We ran r²SCAN on Ca₂Pd₄Sn₃Sb (P4̄m2) and found that its D(E_F) with spin-orbit interaction is 0.42 per eV per atom.
When CaRhIrGa₂ (P4/nmm) is calculated with r²SCAN, the D(E_F) with spin-orbit interaction is 0.35 per eV per atom.